Calculated properties

compound  symmetry  system  method  remark  defect formation enthalpy ΔHf [eV]
ordered Hf₀.₇₅Ti₀.₂₅N  Pm3̄m  Ti(Hf)⁰ center, 32-site supercell, all Δμ = 0 relative to the elemental phases  GGA-PBEsol  doubtful: it includes the strain energy of another functional's geometry  0.12
ordered In₀.₂₅Ga₀.₇₅Te  P3m1  In(Ga)⁰ center (site 2 of 3), 32-site supercell, all Δμ = 0 relative to the elemental phases  PBE+D3(BJ)  -  0.14
Li2In2SeS3  C2  neutral Se vacancy, 48-atom cell, from the pure elements  LDA  doubtful: it includes the strain energy of another functional's geometry  2.20
GaO₄TlZn  R3m  Tl(Ga)⁰ center, 28-site supercell, all Δμ = 0 relative to the elemental phases  SevenNet-0 (machine-learned potential)  -  3.57
Cu₃NbS₂Se₂  Cmm2  V(Cu)⁰ center (site 2 of 2), 32-site supercell, all Δμ = 0 relative to the elemental phases  GGA-PBE  doubtful: it includes the strain energy of another functional's geometry  0.99
SnSi2Ge3  I-4m2  neutral Ge vacancy (next to 4 Si), 54-atom cell, from the pure elements  GGA-PBEsol  doubtful  2.56
monoclinic O₃Y₂  C2/m  V(O)⁰ center (site 3 of 5), supercell size: 30 atoms, chemical potential limit: O-rich  GGA-PBE  -  6.33
ordered TaAs₀.₅P₀.₅  Imm2  V(Ta)⁰ center (next to 4 As and 2 P), 36-site supercell, all Δμ = 0 relative to the elemental phases  MACE-MPA-0 (machine-learned potential)  -  1.99
ordered Sn₀.₂₅Ge₀.₇₅  P3m1  V(Ge)⁰ center (site 2 of 9), supercell size: 36 atoms, chemical potential limit: Sn-rich  LDA  doubtful: it includes the strain energy of another functional's geometry  2.73
AlGaInP₃  P3m1  Alᵢ⁰ center, 24-site supercell, all Δμ = 0 relative to the elemental phases  PET-OMat-S (machine-learned potential)  -  2.60
ordered Hf₀.₅Ti₀.₅Se₂  P3̄m1  V(Hf)⁰ center, 24-site supercell, all Δμ = 0 relative to the elemental phases  LDA  doubtful: it includes the strain energy of another functional's geometry  6.87
HgNa₂O₂  I4/mmm  Na(Hg)⁰ center, 25-site supercell, all Δμ = 0 relative to the elemental phases  GGA-PBEsol  doubtful: it includes the strain energy of another functional's geometry  0.96
TiSiC2  R3m  neutral Ti interstitial, 28-atom cell, from the pure elements  GGA-PBE  -  2.04
GeSb₂SnTe₅  Cm  V(Sn)⁰ center, 36-site supercell, all Δμ = 0 relative to the elemental phases  vdW-DF-cx  doubtful: it includes the strain energy of another functional's geometry  1.64
HfTi2N3  I4/mmm  neutral N vacancy (next to 1 Hf and 5 Ti), 30-atom cell, from the pure elements  GGA-PBE  doubtful: it includes the strain energy of another functional's geometry  3.38
TaWS2Se2  P3m1  neutral W-on-Se antisite (next to 3 W), 24-atom cell, from the pure elements  PET-OMAD-S (machine-learned potential)  doubtful: it includes the strain energy of another functional's geometry  5.27
Ba₂O₆SnZr  P4/mmm  Zrᵢ⁰ center, 30-site supercell, all Δμ = 0 relative to the elemental phases  GGA-PBE  doubtful: it includes the strain energy of another functional's geometry  7.07
ordered Cd₀.₅Hg₀.₅Se₀.₅Te₀.₅  P3m1  Hg(Cd)⁰ center, 36-site supercell, all Δμ = 0 relative to the elemental phases  PET-OMat-S (machine-learned potential)  -  0.68
CHf₃N₂  P3̄m1  V(Hf)⁰ center (next to 6 N), 24-site supercell, all Δμ = 0 relative to the elemental phases  PET-OMAD-S (machine-learned potential)  -  3.43
ordered Ge₀.₂Si₀.₈  Cm  Siᵢ⁰ center, supercell size: 30 atoms, chemical potential limit: Si-rich  PET-MAD-S 1.6 (machine-learned potential)  -  3.97
C  R3̄m  Cᵢ⁰ center, 36-site supercell, all Δμ = 0 relative to the elemental phases  LCBOP (force field)  doubtful: it includes the strain energy of another functional's geometry  9.58
WMoS4  P-6m2  neutral S vacancy (next to 3 W), under +2.25% of biaxial strain in the (0001) plane, 24-atom cell, from the pure elements  PBE+D3(BJ)  -  3.78
ZnSiO3  R32  neutral Zn vacancy, 40-atom cell, from the pure elements  GGA-PBE  doubtful: it includes the strain energy of another functional's geometry  4.12
CGe₂Si  P3m1  Si(Ge)⁰ center (next to 3 C and 1 Si), 36-site supercell, all Δμ = 0 relative to the elemental phases  LDA  doubtful: it includes the strain energy of another functional's geometry  -0.30